Relaxed structures from a DFT study of interstitial O near the interface of amorphous Al2O3 on amorphous In3GaZn2O8

They can include metastable forms and reference structures, such as a clean host or a free molecule. Learned potentials proposed many of the starting structures, and made any amorphous part.

A periodic cell (Al52Ga10In30O159Zn20), relaxed in HSE06:
271
Lattice="11 0 0 0 11 0 0 0 26.1985" pbc="T T T"
O 0.378 10.133 0.201
O 7.526 9.385 0.284
O 9.862 4.79 0.364
In 8.166 3.636 0.545
In 2.574 3.69 0.493
O 5.54 7.092 0.565
Zn 6.899 0.191 0.684
Zn 3.587 0.368 0.719
Ga 5.726 5.181 0.903
O 5.834 3.076 1.031
In 3.483 7.406 0.952
O 1.392 7.774 1.129
In 9.405 9.102 1.083
O 3.872 5.185 1.399
In 0.238 6.002 1.358
Zn 10.996 2.588 1.535
O 9.159 2.261 1.749
O 3.312 9.694 1.715
O 3.301 2.034 1.899
O 7.262 5.057 1.921
Zn 1.381 9.764 1.92
O 1.094 4.036 2.279
O 9.628 7.376 2.314
O 5.901 0.027 2.433
O 0.873 0.86 2.553
O 8.904 10.426 2.638
In 5.41 2.032 2.697
Zn 8.481 5.913 3.022
O 4.05 7.449 3.076
Zn 4.057 4.832 3.349
Ga 10.385 0.14 3.447
O 5.116 6.524 3.373
Ga 2.35 1.605 3.456
In 4.376 9.655 3.501
Zn 8.899 2.716 3.568
O 0.713 6.548 3.642
O 0.302 9.468 3.625
O 7.195 1.92 3.941
O 9.501 4.49 4.062
Ga 10.323 7.77 4.056
O 4.785 3.31 4.151
In 7.334 10.737 4.206
O 3.498 0.399 4.319
In 0.692 4.472 4.298
Zn 2.45 7.084 4.366
O 6.093 9.085 4.45
O 10.026 1.44 4.647
O 2.774 5.243 4.82
O 8.551 7.099 4.784
O 1.771 2.618 4.896
In 6.423 7.109 4.968
O 3.001 8.705 5.221
Zn 1.237 9.495 5.375
In 6.309 2.868 5.603
O 6.85 5.047 5.7
O 8.794 10.163 5.699
O 10.826 8.112 5.873
O 6.367 0.593 6.048
Zn 4.332 0.587 6.063
In 8.995 4.913 6.09
In 3.031 3.927 6.332
O 0.197 4.88 6.301
In 9.153 1.052 6.525
Zn 1.134 1.603 6.503
O 4.502 2.475 6.643
O 5.165 6.98 6.57
O 8.105 2.974 6.757
In 8.962 8.463 6.937
O 1.136 10.665 6.865
Zn 0.392 6.607 7.047
In 3.844 8.356 7.187
Zn 5.835 5.379 7.384
O 10.582 2.111 7.467
O 9.312 6.409 7.589
O 4.305 10.37 7.633
O 2.106 2.773 7.797
O 1.778 7.797 7.87
O 7.183 8.758 7.974
In 6.443 10.78 8.02
O 4.117 4.707 8.157
Ga 0.931 9.501 8.24
O 8.371 0.576 8.448
In 4.001 2.524 8.733
O 10.187 9.097 8.767
In 7.768 2.774 8.874
O 5.947 1.717 8.963
O 6.816 4.78 8.968
In 0.351 2.991 9.137
Zn 8.621 5.593 9.243
O 4.319 8.112 9.294
O 9.426 3.845 9.716
Zn 2.261 7.546 9.846
In 6.523 8.157 9.86
O 1.813 9.666 9.851
In 3.969 10.146 9.924
O 3.261 1.083 10.042
In 4.774 5.196 10.111
O 6.099 10.188 10.183
In 9.203 0.115 10.28
O 10.857 1.282 10.321
O 1.789 3.757 10.407
O 8.481 7.199 10.385
Ga 10.13 8.055 10.351
O 0.509 6.922 10.63
Zn 1.498 0.429 10.701
O 4.59 3.254 10.752
O 7.938 1.708 10.93
Zn 5.934 1.682 10.973
O 3.178 6.327 11.074
O 5.972 6.535 11.123
O 9.812 9.516 11.522
Ga 2.944 2.784 11.588
In 9.177 3.002 11.916
In 1.396 5.328 11.854
O 3.7 9.556 12.049
Zn 7.822 6.429 12.143
O 2.061 1.327 12.336
In 4.45 7.503 12.304
O 10.825 3.997 12.429
O 7.893 4.563 12.597
O 5.316 1.224 12.723
O 6.195 8.551 12.731
O 2.876 4.12 12.852
Zn 5.493 10.34 12.855
O 9.993 1.406 13.309
Ga 9.892 8.972 13.318
O 8.66 7.596 13.492
Ga 0.809 1.439 13.633
O 0.595 8.389 13.735
In 2.433 9.454 13.688
O 0.861 5.684 13.989
O 3.375 7.527 14.016
Ga 5.881 2.05 14.237
Al 10.942 4.227 14.156
O 5.655 3.889 14.257
Al 7.497 4.226 14.285
Zn 3.814 4.46 14.399
O 7.691 2.424 14.451
In 7.094 8.496 14.609
O 1.314 10.955 14.597
O 0.917 2.892 14.746
O 6.341 10.451 14.703
O 9.402 9.94 14.831
Al 0.719 7.091 14.947
O 9.409 4.514 14.978
In 9.115 1.088 15.225
O 7.251 5.703 15.354
O 3.025 9.369 15.741
O 10.171 7.256 15.845
O 5.235 1.566 15.95
O 4.018 5.756 15.921
Al 8.948 5.958 15.938
Al 3.603 7.615 15.868
O 5.591 7.663 15.948
O 1.883 6.86 16.215
Al 6.134 0.057 16.321
O 2.988 3.518 16.295
Al 9.737 8.961 16.31
Al 1.791 10.518 16.304
Al 5.74 5.838 16.399
Al 1.198 2.643 16.511
O 8.049 8.471 16.616
O 10.361 2.074 16.68
Al 2.34 5.18 16.717
O 7.817 0.402 16.797
O 2.014 1.143 16.905
Al 4.515 2.859 16.979
O 0.619 4.311 17.039
O 0.249 9.714 16.96
O 5.718 4.167 17.227
Al 9.767 3.576 17.427
O 5.466 9.827 17.39
O 8.873 5.149 17.505
Al 6.508 8.259 17.486
O 8.03 2.879 17.833
O 3.81 7.739 17.852
O 6.607 6.392 17.955
Al 7.257 4.452 18.103
O 2.549 10.251 18.213
Al 4.046 9.394 18.33
Al 7.895 1.228 18.358
O 4.169 2.023 18.466
O 2.509 5.3 18.466
Al 2.502 1.134 18.737
Al 0.803 9.627 18.703
O 1.401 2.591 18.834
Al 2.674 6.963 18.956
O 6.441 0.594 19.146
Al 1.076 4.381 19.128
O 10.172 3.509 19.215
O 1.299 8.004 19.174
O 6.795 8.531 19.229
O 10.135 9.108 19.317
O 9.309 0.902 19.373
O 0.001 5.768 19.447
O 0.76 0.231 19.577
Al 10.862 1.872 19.57
Al 7.188 6.808 19.684
O 7.492 4.735 19.856
Al 10.637 7.448 19.935
Al 5.038 1.517 19.967
Al 9.411 5.063 19.989
O 8.892 6.822 20.044
O 4.493 9.341 20.106
Al 6.344 9.975 20.274
Al 9.456 10.383 20.285
O 3.318 0.851 20.395
O 3.416 6.775 20.535
O 5.898 6.366 20.83
O 5.897 2.793 20.949
O 1.763 4.353 20.946
O 7.935 10.224 21.05
O 0.393 1.942 21.302
Al 6.098 4.605 21.273
Al 4.815 7.759 21.25
O 5.513 0.317 21.354
Al 0.914 0.227 21.49
O 2.005 9.832 21.536
Al 3.74 10.43 21.478
Al 2.925 5.509 21.644
O 0.131 7.417 21.64
O 9.801 4.679 21.68
O 10.364 10.453 21.769
O 6.174 8.75 21.908
Al 1.288 3.143 22.163
O 4.345 4.559 22.161
Al 6.486 1.574 22.285
Al 1.657 8.183 22.385
O 3.627 8.351 22.515
O 8.145 2.169 22.617
Al 0.152 5.76 22.584
Al 7.527 9.563 22.635
Al 8.731 3.904 22.836
O 7.17 4.803 22.751
O 1.93 6.371 22.807
O 2.73 2.406 22.939
O 3.918 10.899 23.287
O 0.98 0.45 23.433
Al 4.131 3.352 23.435
O 0.64 4.121 23.413
O 6.934 0.025 23.512
O 8.947 8.924 23.492
Al 10.417 10.055 23.469
O 5.56 2.321 23.623
Al 2.616 0.887 23.853
O 10.041 5.967 23.941
O 0.709 8.845 23.853
O 5.023 6.462 23.988
Al 4.125 7.907 24.129
Al 6.541 5.711 24.155
Al 8.619 1.644 24.302
Al 5.361 10.754 24.303
O 9.294 3.349 24.439
Al 9.267 7.41 24.439
O 9.82 0.374 24.608
O 7.565 7.039 24.819
O 5.375 9.053 24.784
Al 10.865 4.237 25.079
O 3.999 3.339 25.2
O 2.806 8.092 25.272
Al 0.508 0.736 25.375
O 6.502 4.497 25.435
O 2.326 0.716 25.537
Al 5.694 2.559 25.495
Al 1.006 8.474 25.605
O 7.473 1.808 25.655
O 5.189 0.702 25.791
O 0.46 2.479 25.841
O 10.246 7.871 25.822
Al 6.528 8.139 25.776
O 1.301 5.112 25.906

A periodic cell (Al52Ga10In30O159Zn20, charge -1, net moment 1 μB), relaxed in HSE06:
271
Lattice="11 0 0 0 11 0 0 0 26.1985" pbc="T T T"
O 0.33 10.108 0.19
O 9.928 4.8 0.3
O 7.524 9.422 0.267
In 8.24 3.624 0.464
O 5.524 7.111 0.515
In 2.692 3.731 0.604
Zn 6.892 0.228 0.697
Zn 3.587 0.409 0.692
Ga 5.785 5.225 0.944
O 5.825 3.096 1.045
In 3.472 7.431 1.011
O 1.331 7.767 1.102
In 9.399 9.075 1.055
In 0.254 5.972 1.364
O 3.939 5.208 1.451
Zn 0.047 2.527 1.568
O 9.188 2.263 1.729
O 3.284 9.777 1.663
O 7.415 5.048 1.781
O 3.302 2.039 1.917
Zn 1.373 9.743 1.904
O 1.09 4.022 2.295
O 9.609 7.385 2.316
O 5.907 0.058 2.432
O 0.874 0.841 2.56
O 8.904 10.409 2.627
In 5.399 2.07 2.722
Zn 8.469 5.913 3.034
O 3.844 7.51 3.045
O 5.742 6.239 3.261
Zn 4.205 5.043 3.443
Ga 10.376 0.116 3.452
Ga 2.363 1.56 3.466
Zn 8.903 2.724 3.538
In 4.324 9.547 3.47
O 0.68 6.525 3.641
O 0.309 9.457 3.633
O 7.197 1.94 3.941
O 9.501 4.488 4.067
Ga 10.319 7.767 4.059
O 4.77 3.357 4.196
In 7.313 10.733 4.177
O 3.507 0.348 4.312
In 0.711 4.469 4.309
Zn 2.433 7.112 4.303
O 6.065 9.099 4.469
O 10.026 1.438 4.633
O 2.787 5.268 4.844
O 8.586 7.107 4.831
O 1.786 2.591 4.896
In 6.451 7.13 4.983
O 2.986 8.687 5.304
Zn 1.244 9.49 5.385
In 6.335 2.868 5.615
O 8.805 10.145 5.674
O 6.896 5.019 5.766
O 10.85 8.103 5.888
Zn 4.374 0.523 6.036
O 6.406 0.58 6.05
In 9.016 4.902 6.101
In 3.112 3.86 6.247
O 0.189 4.856 6.309
In 9.162 1.032 6.507
Zn 1.16 1.588 6.511
O 5.212 6.973 6.594
O 4.536 2.408 6.652
O 8.137 2.943 6.774
In 8.976 8.442 6.915
O 1.148 10.655 6.884
Zn 0.418 6.586 7.041
In 3.853 8.323 7.195
Zn 5.873 5.366 7.407
O 10.603 2.054 7.486
O 9.342 6.405 7.613
O 4.336 10.346 7.646
O 2.133 2.79 7.771
O 1.778 7.77 7.909
O 7.217 8.754 7.989
In 6.463 10.77 8.021
O 4.164 4.676 8.16
Ga 0.942 9.48 8.245
O 8.388 0.56 8.444
In 4.018 2.518 8.725
O 10.195 9.108 8.792
In 7.795 2.757 8.875
O 5.967 1.705 8.973
O 6.848 4.762 9.004
In 0.383 2.986 9.116
Zn 8.648 5.582 9.25
O 4.335 8.094 9.308
O 9.46 3.833 9.719
Zn 2.273 7.53 9.859
In 6.54 8.148 9.862
O 1.828 9.662 9.858
In 3.981 10.141 9.907
O 3.268 1.081 10.035
In 4.803 5.18 10.111
O 6.106 10.177 10.199
In 9.241 0.095 10.254
O 10.871 1.297 10.349
O 1.802 3.746 10.411
O 8.497 7.188 10.4
Ga 10.143 8.046 10.358
Zn 1.51 0.425 10.699
O 0.523 6.919 10.664
O 4.609 3.242 10.762
O 7.966 1.688 10.928
Zn 5.961 1.674 10.97
O 3.195 6.308 11.081
O 5.989 6.526 11.133
O 9.826 9.509 11.531
Ga 2.964 2.772 11.583
In 9.216 2.987 11.891
In 1.411 5.315 11.861
O 3.713 9.552 12.045
Zn 7.838 6.412 12.147
O 2.081 1.317 12.339
In 4.462 7.499 12.296
O 10.84 3.999 12.447
O 7.926 4.547 12.602
O 5.333 1.219 12.719
O 6.208 8.547 12.732
Zn 5.509 10.336 12.834
O 2.884 4.103 12.858
O 10.012 1.405 13.315
Ga 9.902 8.963 13.319
O 8.671 7.584 13.502
Ga 0.827 1.438 13.632
O 0.606 8.385 13.741
In 2.445 9.45 13.68
O 0.877 5.678 14.007
O 3.387 7.525 14.011
Ga 5.892 2.042 14.234
O 5.667 3.883 14.249
Al 10.957 4.222 14.174
Al 7.51 4.215 14.284
Zn 3.826 4.457 14.396
O 7.699 2.417 14.464
In 7.105 8.502 14.606
O 1.326 10.949 14.591
O 6.348 10.454 14.699
O 0.934 2.884 14.751
O 9.406 9.934 14.831
O 9.424 4.503 15.006
Al 0.729 7.091 14.952
In 9.131 1.084 15.223
O 7.258 5.698 15.347
O 3.041 9.37 15.733
O 10.182 7.258 15.85
O 5.241 1.567 15.948
O 4.025 5.758 15.913
Al 8.951 5.967 15.937
Al 3.614 7.618 15.862
O 5.598 7.665 15.94
O 1.897 6.872 16.217
Al 6.141 0.059 16.319
O 2.997 3.524 16.296
Al 9.746 8.962 16.313
Al 1.807 10.518 16.296
Al 5.747 5.841 16.391
Al 1.211 2.647 16.521
O 8.056 8.465 16.614
O 10.372 2.074 16.677
Al 2.345 5.187 16.713
O 7.827 0.4 16.792
O 2.03 1.143 16.894
O 0.261 9.72 16.947
Al 4.521 2.862 16.975
O 0.625 4.326 17.011
O 5.721 4.172 17.218
Al 9.77 3.59 17.392
O 5.47 9.827 17.382
O 8.872 5.162 17.506
Al 6.511 8.26 17.482
O 8.032 2.889 17.811
O 6.605 6.399 17.946
O 3.821 7.739 17.855
Al 7.257 4.458 18.097
O 2.558 10.253 18.203
Al 7.895 1.24 18.346
Al 4.054 9.395 18.331
O 4.17 2.031 18.46
O 2.512 5.306 18.464
Al 2.504 1.139 18.731
Al 0.811 9.638 18.691
O 1.407 2.605 18.802
Al 2.678 6.968 18.96
O 6.437 0.609 19.126
Al 1.073 4.392 19.122
O 10.18 3.518 19.175
O 1.301 8.013 19.153
O 6.794 8.539 19.223
O 10.133 9.12 19.285
O 9.31 0.911 19.355
O 10.997 5.782 19.409
O 0.768 0.249 19.548
Al 10.862 1.883 19.546
Al 7.183 6.813 19.681
O 7.49 4.752 19.844
Al 10.634 7.458 19.907
Al 5.04 1.533 19.963
Al 9.41 5.066 19.955
O 8.892 6.83 20.027
O 4.49 9.355 20.104
Al 6.333 9.986 20.268
Al 9.447 10.387 20.261
O 3.317 0.869 20.389
O 3.399 6.789 20.551
O 5.886 6.379 20.821
O 5.894 2.82 20.929
O 1.742 4.369 20.946
O 7.928 10.236 21.029
O 5.521 0.346 21.343
O 0.394 1.955 21.276
Al 6.098 4.622 21.282
Al 4.805 7.762 21.282
Al 0.912 0.24 21.474
O 2.001 9.843 21.503
Al 3.735 10.449 21.472
O 9.842 4.637 21.614
O 0.132 7.439 21.605
Al 2.907 5.517 21.66
O 10.364 10.456 21.733
O 6.16 8.776 21.9
Al 1.246 3.168 22.167
O 4.327 4.562 22.16
Al 6.498 1.627 22.276
Al 1.651 8.197 22.368
Al 0.104 5.78 22.548
O 3.602 8.375 22.524
O 8.141 2.254 22.623
Al 7.51 9.597 22.622
O 7.166 4.852 22.749
O 1.888 6.377 22.808
Al 8.786 4.056 22.909
O 2.69 2.44 22.951
O 3.908 10.937 23.267
O 0.969 0.454 23.396
Al 4.111 3.363 23.445
O 0.593 4.147 23.43
Al 10.403 10.053 23.435
O 6.936 0.063 23.495
O 8.926 8.945 23.456
O 5.544 2.339 23.61
O 9.79 5.964 23.721
Al 2.593 0.905 23.843
O 0.704 8.855 23.831
O 4.995 6.495 23.909
Al 4.104 7.933 24.147
Al 6.503 5.741 24.154
Al 8.608 1.656 24.268
Al 5.354 10.804 24.289
Al 9.196 7.418 24.385
O 9.311 3.342 24.474
O 9.803 0.367 24.564
O 7.509 7.083 24.807
O 5.354 9.098 24.769
O 3.992 3.337 25.207
Al 10.962 4.077 25.15
O 2.788 8.078 25.291
Al 0.48 0.688 25.364
O 6.479 4.508 25.415
O 2.295 0.682 25.516
Al 5.7 2.605 25.5
O 7.471 1.824 25.638
Al 0.982 8.453 25.587
O 10.217 7.839 25.747
O 5.187 0.741 25.778
O 0.41 2.402 25.848
Al 6.505 8.189 25.773
O 1.366 5.027 25.926

A periodic cell (Al52Ga10In30O159Zn20, charge -2), relaxed in HSE06:
271
Lattice="11 0 0 0 11 0 0 0 26.1985" pbc="T T T"
O 5.337 7.119 0.241
O 0.247 10.062 0.208
O 10.037 4.697 0.338
O 7.479 9.389 0.294
In 8.297 3.571 0.399
Zn 6.861 0.208 0.73
Zn 3.577 0.375 0.699
In 2.711 3.72 0.693
Ga 5.745 5.236 0.74
O 5.899 3.169 1.037
In 3.392 7.422 1.022
O 7.532 5.342 1.067
O 1.255 7.741 1.09
In 9.338 8.999 1.109
O 3.985 5.215 1.446
In 0.228 5.935 1.421
Zn 0.029 2.492 1.573
O 9.164 2.251 1.739
O 3.246 9.746 1.69
O 3.326 2.01 1.941
Zn 1.325 9.737 1.905
O 1.089 3.964 2.318
O 5.888 0.132 2.448
O 9.469 7.339 2.397
O 0.858 0.799 2.558
O 8.864 10.416 2.622
In 5.4 2.157 2.736
Zn 8.155 5.815 2.809
O 3.807 7.431 3.038
O 6.266 6.004 3.281
Zn 4.449 5.285 3.437
Ga 10.34 0.089 3.474
Ga 2.347 1.511 3.461
In 4.262 9.48 3.508
Zn 8.911 2.757 3.552
O 0.628 6.503 3.612
O 0.257 9.422 3.627
O 7.191 1.99 3.946
O 9.392 4.581 3.974
Ga 10.238 7.704 4.104
O 4.773 3.457 4.23
In 7.284 10.752 4.173
O 3.482 0.317 4.334
In 0.701 4.458 4.306
Zn 2.377 7.096 4.288
O 6.051 9.097 4.427
O 10.04 1.469 4.609
O 2.79 5.28 4.8
O 1.791 2.562 4.878
In 6.465 7.121 4.937
O 8.598 7.206 5.096
O 2.993 8.662 5.288
Zn 1.241 9.47 5.356
In 6.381 2.898 5.642
O 8.84 10.177 5.649
O 6.894 4.999 5.887
O 10.907 8.089 5.898
Zn 4.398 0.505 6.031
O 6.42 0.568 6.041
In 3.218 3.794 6.069
In 8.988 5.024 6.052
O 0.118 4.86 6.256
In 9.196 1.049 6.498
Zn 1.24 1.564 6.532
O 5.256 7.012 6.589
O 4.588 2.385 6.66
O 8.205 2.937 6.776
In 8.981 8.447 6.905
O 1.253 10.626 6.866
Zn 0.426 6.568 7.067
In 3.865 8.319 7.195
Zn 5.88 5.418 7.472
O 10.688 1.911 7.552
O 4.359 10.34 7.646
O 2.17 2.874 7.7
O 9.427 6.429 7.687
O 1.807 7.758 7.923
In 6.475 10.79 8.03
O 7.262 8.794 8.05
O 4.213 4.702 8.22
Ga 0.975 9.475 8.234
O 8.396 0.576 8.433
In 4.02 2.579 8.719
O 10.226 9.157 8.811
In 7.818 2.772 8.868
O 5.975 1.73 8.964
In 0.428 2.993 9.1
O 6.896 4.773 9.058
Zn 8.695 5.586 9.273
O 4.355 8.114 9.327
O 9.511 3.826 9.71
Zn 2.316 7.529 9.866
In 6.562 8.182 9.909
O 1.844 9.681 9.857
In 3.982 10.169 9.901
O 3.253 1.115 10.008
In 9.291 0.092 10.209
In 4.861 5.173 10.161
O 6.095 10.216 10.23
O 10.877 1.344 10.411
O 1.843 3.74 10.406
O 8.526 7.203 10.425
Ga 10.173 8.057 10.356
Zn 1.513 0.438 10.707
O 0.556 6.931 10.666
O 4.643 3.234 10.79
O 7.995 1.678 10.917
Zn 5.996 1.669 10.962
O 3.228 6.31 11.104
O 6.02 6.544 11.171
O 9.856 9.521 11.535
Ga 2.995 2.76 11.59
In 9.273 2.962 11.861
In 1.444 5.315 11.857
O 3.714 9.568 12.054
Zn 7.877 6.396 12.152
In 4.476 7.522 12.309
O 2.107 1.308 12.355
O 10.873 4.002 12.439
O 7.966 4.528 12.598
O 5.338 1.24 12.719
O 6.223 8.579 12.726
Zn 5.52 10.36 12.815
O 2.9 4.093 12.868
O 10.04 1.426 13.344
Ga 9.917 8.969 13.319
O 8.682 7.59 13.508
Ga 0.856 1.447 13.654
In 2.461 9.467 13.701
O 0.622 8.399 13.752
O 0.888 5.692 13.994
O 3.405 7.54 14.027
Ga 5.896 2.051 14.24
O 5.678 3.894 14.244
Al 10.979 4.229 14.164
Al 7.528 4.207 14.276
Zn 3.828 4.453 14.417
O 7.703 2.415 14.483
In 7.117 8.524 14.601
O 1.34 10.959 14.621
O 6.364 10.476 14.689
O 0.968 2.907 14.76
O 9.417 9.936 14.834
O 9.451 4.505 15.006
Al 0.747 7.095 14.953
In 9.143 1.09 15.235
O 7.274 5.684 15.347
O 10.196 7.256 15.849
O 3.05 9.375 15.757
O 4.035 5.762 15.932
Al 8.965 5.968 15.931
Al 3.623 7.621 15.88
O 5.612 7.655 15.933
O 5.241 1.573 15.955
O 1.909 6.875 16.22
Al 6.152 0.068 16.314
O 3.009 3.538 16.329
Al 9.756 8.958 16.314
Al 1.812 10.522 16.332
Al 5.76 5.832 16.389
Al 1.232 2.664 16.531
O 8.064 8.457 16.609
O 10.397 2.087 16.675
O 7.838 0.394 16.794
Al 2.368 5.211 16.761
O 2.032 1.157 16.916
Al 4.522 2.85 17.004
O 0.654 4.338 17.046
O 0.265 9.704 16.97
O 5.726 4.162 17.225
O 5.476 9.825 17.345
Al 9.781 3.593 17.389
O 8.886 5.164 17.499
Al 6.507 8.263 17.47
O 8.044 2.881 17.774
O 6.617 6.383 17.948
O 3.844 7.743 17.885
Al 7.274 4.449 18.08
O 2.539 10.252 18.195
Al 7.878 1.243 18.346
Al 4.06 9.422 18.315
O 4.152 2.018 18.485
O 2.537 5.338 18.517
Al 0.832 9.618 18.722
Al 2.486 1.139 18.767
O 1.406 2.616 18.837
O 6.417 0.629 19.115
Al 1.088 4.402 19.135
Al 2.771 6.984 19.075
O 10.168 3.512 19.171
O 1.346 7.997 19.221
O 6.788 8.539 19.203
O 9.295 0.903 19.348
O 10.15 9.1 19.301
O 10.994 5.775 19.416
O 0.752 0.258 19.543
Al 10.845 1.885 19.544
Al 7.174 6.841 19.671
O 7.524 4.679 19.831
Al 10.636 7.441 19.917
Al 5.009 1.493 19.988
Al 9.411 5.046 19.957
O 8.88 6.809 20.025
O 4.474 9.498 20.033
Al 9.418 10.372 20.244
Al 6.267 9.952 20.269
O 3.277 0.874 20.438
O 3.472 6.749 20.682
O 5.945 6.306 20.831
O 5.868 2.812 20.933
O 1.728 4.369 20.979
O 7.895 10.205 20.995
Al 6.199 4.563 21.225
O 0.344 1.96 21.285
O 5.538 0.348 21.366
Al 0.867 0.251 21.477
O 1.905 9.832 21.466
Al 3.675 10.364 21.471
O 9.867 4.625 21.614
O 0.091 7.426 21.625
Al 2.893 5.473 21.744
Al 4.891 7.5 21.696
O 10.307 10.474 21.732
O 6.145 8.762 21.886
Al 1.202 3.163 22.179
Al 6.504 1.63 22.255
O 4.301 4.527 22.287
Al 1.606 8.212 22.367
O 3.536 8.519 22.519
O 8.12 2.302 22.622
Al 0.081 5.785 22.558
Al 7.491 9.604 22.601
O 7.181 4.861 22.717
O 1.861 6.397 22.839
O 2.62 2.415 22.973
Al 8.823 4.144 22.968
O 3.868 10.954 23.262
O 0.921 0.431 23.4
O 5.006 6.772 23.448
O 8.89 8.93 23.445
Al 10.357 10.049 23.427
O 6.986 0.084 23.493
Al 4.069 3.274 23.495
O 0.577 4.16 23.456
O 5.479 2.194 23.623
O 9.691 5.93 23.686
O 0.643 8.843 23.836
Al 2.542 0.88 23.867
Al 6.363 5.787 23.997
Al 8.568 1.639 24.233
Al 4.047 8.11 24.157
Al 5.353 10.944 24.242
Al 9.112 7.393 24.368
O 9.31 3.327 24.506
O 9.762 0.355 24.567
O 7.394 7.09 24.706
O 5.343 9.207 24.729
O 6.048 4.518 25.148
Al 0.044 4.019 25.192
O 3.872 3.121 25.253
O 2.729 8.096 25.289
Al 0.44 0.626 25.38
O 2.25 0.541 25.528
Al 5.653 2.597 25.512
O 7.437 1.852 25.606
Al 0.9 8.433 25.588
O 10.132 7.792 25.742
Al 6.457 8.229 25.712
O 5.191 0.737 25.823
O 0.427 2.341 25.857
O 1.43 5.006 25.956
